Simulation summary

Q: What does r2SCAN with HSE06 band edges give for Si on N's site in Ca4(CN2)N2 (Pnma) (site 4c at 0.45 0.25 0.13, in the growth that favours it most) (remark: further charges may be stable)?
A: The defect formation energy ΔH<sub>D</sub>,q (q = 0, E<sub>F</sub> = E<sub>V</sub>) is 4.64 eV and the defect formation energy ΔH<sub>D</sub>,q (q = -1, E<sub>F</sub> = E<sub>V</sub>) is 5.29 eV.

Q: What does DFT (r2SCAN) give for the (100) surface of cubic ordered Hf<sub>0.125</sub>Ti<sub>0.875</sub>N (Fm-3m, #225) (Ti<sub>4</sub>N<sub>4</sub>-terminated, with HfTi<sub>3</sub>N<sub>4</sub> beneath)?
A: The electron work function is 2.77 eV.